Calculated properties

formula; space group; system; theory; remark; E_vac − E_CBM [eV]; observed
cadmium oxide; -; thin (001)-oriented layer, about 12 Å thick, with Mg for the outermost Cd; DFT (PBEsol); -; 4.39; -
ZnBi2Se4; -; sheet; DFT (PBE); -; 4.68; -
Sb4SeTe5; C2/m; 2D form, 2 layers; r²SCAN+rVV10; -; 4.42; -
cobalt(II) chloride; P-3m1; 2D form, 1 layer; TPSS; -; 5.59; -
(0001)-oriented β-silicon nitride surface; -; 5.8 Å film; DFT-LDA; -; 4.16; Si3N4 (amorphous): electron affinity 2.1 eV
cesium iodide; -; thin (001)-oriented layer, about 8 Å thick, with K for the outermost Cs; DFT (PBEsol); -; 1.97; -
(001)-oriented rocksalt yttrium nitride surface; Fm-3m; 12.3 Å film; HSE06@PBE; -; 2.60; -
(001)-oriented Al4SiO8 surface; C2/m; 14.8 Å film; DFT-LDA; -; 4.45; -
Al2PAs; P3m1; (11-20) surface, 3.9 Å film; DFT-LDA; -; 3.99; -
(11-20)-oriented BaAl2P2 surface; P63/mmc; 7.9 Å film; DFT (PBE); -; 2.70; -
TiO2-II; Pbcn; (100) surface, 4.5 Å film; DFT (PBE); -; 4.79; TiO2 (phase not stated): electron affinity 4.1 eV
cadmium chloride; P-4m2; 2D form, 3 layers; DFT-LDA; -; 4.58; -
Cr2I5Cl; -; 2D form; DFT (PBE); doubtful; 4.71; -
tetragonal BiOCl; P4/nmm; sheet, 2 layers; PBE+D3(BJ); -; 4.78; -
MgZnO2; -; thin (11-20)-oriented layer, about 8 Å thick ({110} on the underlying cubic axes), with Ni for the outermost Mg; DFT (PBEsol); -; 5.07; -
(110)-oriented Sn2S3Se surface; Imm2; 5.2 Å film; HSE06@PBE; -; 4.36; -
(11-20)-oriented SiGe surface; R-3m; 7.9 Å film, hydrogen-capped; DFT-LDA; -; 3.60; -
WSTe; Cm; 2D form, 1 layer; optB88-vdW; doubtful; 3.32; -
(010)-oriented Zn2SSe surface; Pmc21; 20.5 Å film; DFT-LDA; -; 4.18; -
(100)-oriented silica surface; P21; 13.0 Å film; PBE0@PBE; -; 3.83; SiO2 (amorphous): electron affinity 0.9 eV (300 K, approximate)
AuHO2; Pmn21; 2D form, 5 layers; HSE06@PBE; doubtful; 4.89; -
(11-20)-oriented silver antimony telluride surface; R-3m; 4.4 Å film; revPBE+D3(BJ); -; 3.61; -
InGaPAs; Cm; (010) surface, 6.1 Å film; DFT (PBEsol); -; 4.78; -
HfSnS2Se2; Pm; 2D form, 2 layers; HSE06 hybrid DFT; doubtful; 6.08; -